Computed values

one extra Ca atom in phosphosilicate glass whose P:Si atomic ratio is 1:8, net charge +2, mean of per-cell minimum-energy sites
functional: r²SCAN
remark: the glass is a bond-switching model
Bader charge of Ca: 1.72 e
total magnetization: 0.0 μB